Simulation summary

WMo2 in P-3m1 was studied in DFT-r2SCAN, where its frequency of the lowest Γ-point optical mode (negative values denote imaginary frequencies) equals 182.1 cm^-1.
Within MACE-MPA-0 (machine-learned potential), RuNi3Si8 in P4/mmm is found to have a B_0 of 167 GPa.
Within DFT-PBEsol, BaPbTi2O6 in Pm is found to have a formation energy per atom of -2.81 eV per atom.
Within GW (G₀W₀@PBE), Sc2YInN4 in Pmm2 is found to have a computed minimum direct energy gap of 1.470 eV.
SnF2 in Fm-3m was studied in GW (G₀W₀@PBE), where its computed minimum direct energy gap equals 5.016 eV.
Within BLYP, wurtzite ZnO in P6_3mc is found to have a computed minimum direct energy gap of 0.820 eV. In experiments on ZnO (P63mc), the band gap is 3.35 eV (wurtzite, 300 K, direct).
Within DFT-PBEsol, Na3SbTe4 in Pm-3m (remark: without LO-TO splitting) is found to have an ω_max(Γ) of 190 cm^-1.
Within DFT-PBEsol, Mg6CoNi2 in P2 (+1% (001) biaxial strain) is found to have an a-axis length of 5.172 angstrom, a length of lattice vector b of 13.23 angstrom, a cell length c of 5.099 angstrom, a mass density of 3.537 g/cc, an avg. NN distance r_NN of 2.618 angstrom and a minimum first-shell distance around Co of 2.549 angstrom.
Within PET-MAD-S 1.6+D3(BJ) (machine-learned potential), AlB3As4 in Imm2 (remark: doubtful: it relaxed to a cell whose proportions differ from the given one's by over 8%) is found to have a cell volume per atom of 20.7 Å3/atom.
Within DFT-PBE, MgPtAgGa in F-43m (under 4 GPa pressure) is found to have an electronic density of states near the Fermi level (within about 0.2 eV) of 0.315 states/eV per atom and a Fermi-surface average of v_F of 10.31 10⁵ m/s.
HgZnS2 in P3m1 was studied in HSE06@PBE, where its computed VBM–CBM gap equals 1.25 eV.
Within PBE+D4, S in P3121 is found to have a computed VBM–CBM gap of 1.80 eV. As measured, S (Fddd) has a band gap of 2.5 eV.
Ca3S2Se in P-6m2 was studied in SCAN, where its computed VBM–CBM gap equals 2.32 eV.
Nb4VC5 in R-3m (at 2 GPa) was studied in PBE+SOC, where its electronic density of states near the Fermi level (within about 0.2 eV) equals 0.422 states/eV per atom.
PbCdSeTe in R3m (+1.6% uniaxial deformation along [0001]) was studied in DFT-r2SCAN, where its cell volume per atom equals 28.8 Å3/atom.
TiVCN in P4/mmm (keeping the TiNbCN lattice) was studied in WC, where its computed VBM–CBM gap equals 0.00 eV.
Within rev-vdW-DF2, B6N5As in R32 is found to have a mass density of 2.830 g/cc, an avg. NN distance r_NN of 1.515 angstrom, an a-axis length of 4.627 angstrom, a cell length c of 19.93 angstrom and an avg. NN distance at the As site (3 neighbors) of 1.823 angstrom.
WMoAl10 in P312 (uniaxial ε_[11-20] = -1.5%, ε_⊥ = 0) was studied in EAM (force field), where its energy difference ΔE with respect to the unstrained lattice equals 1.424 meV/atom and its axial stress under uniaxial loading (tensile positive) equals -1.877 GPa.
Within DFT-r2SCAN, Au3Bi in Pmmn is found to have a mass density of 15.80 g/cc, an avg. NN distance r_NN of 2.888 angstrom, an a-axis length of 4.579 angstrom, a length of lattice vector b of 5.917 angstrom, a cell length c of 6.205 angstrom and an avg. NN distance at the Bi site (12 neighbors) of 3.220 angstrom.
InGaP2 in R3m (-1% (0001) biaxial strain) was studied in DFT-PBE, where its a-axis length equals 4.012 angstrom, its cell length c equals 40.05 angstrom, its mass density equals 4.399 g/cc, its avg. NN distance r_NN equals 2.438 angstrom, its minimum first-shell distance around In equals 2.512 angstrom and its maximum first-shell In–neighbour separation r_max equals 2.574 angstrom.
AgAsO2 in C2 (+1.5% uniaxial strain along [001]) was studied in DFT-PBEsol, where its static dielectric constant κ equals 9.1.
In3GaSe4 in Cm was studied in PBE+D3, where its average electron effective mass equals 0.07 m_0.
NaAgClBr in R3m was studied in PBE+D3, where its B_0 equals 30 GPa.
Y2In3BP6 in Cm was studied in DFT-PBE, where its computed VBM–CBM gap equals 0.30 eV.